DFT (LDA) predicts that In2S2Te (I41md) (remark: doubtful) has a hole eff. mass (directional harmonic avg.) of 0.490 m0. SevenNet-l3i5 (machine-learned potential) predicts that Sr₂CuZnO₄ (P4/mmm, no. 123) has a bulk modulus K of 67 GPa.